Calculated properties

Zr2HfO6 (P-3m1), at 2.5 GPa
functional: r2SCAN
calculated band gap: 3.94 eV

GeSn7 (P-43m, #215)
functional: PBE
lowest optical phonon at the zone centre (negative if imaginary): 39.39 cm⁻¹

cesium potassium iodide (CsKI2) (P-3m1, #164)
functional: r2SCAN
volume: 51.4 Å³/atom

Mg6S4SeTe (P3m1)
functional: HSE06@PBE
calculated smallest direct gap: 1.982 eV